At the r2SCAN+rVV10 level, Ti2Te3 (P-31c, No. 163) shows a formation enthalpy of -0.87 eV atom⁻¹.